Calculated properties

C2Cr3Fe3Ni2 (space group P-4m2), +1.6% uniaxial strain along [110]
functional: PET-OMat-S (machine-learned potential)
atomic volume: 11 Å³/atom